Compound; Space group; Case; Method; Result
BP; -; sheet; GGA-PBEsol; "cell length a 3.203 Å; nearest-neighbor distance averaged over all atoms 1.849 Å; thickness t measured between outermost atomic centres 0.000 Å; average distance from B to its 3 nearest neighbors 1.849 Å"
TaWS2Se2; P-6m2; In substituting for Ta, 1 in 4; PBE+D3(BJ); "cell length a 3.328 Å; c 12.32 Å; average of the 6 shortest interatomic distances from the doping site 2.592 Å; lattice volume change on a per-atom basis 2.285 %"